{"compound": "Ga3Al2N2As3", "space_group": "R3m", "system": "(11-20) surface, 3.7 Å film", "method": "HSE03", "remark": "doubtful: it includes the strain energy of another functional's geometry", "surface formation energy [J m⁻²]": 0.07}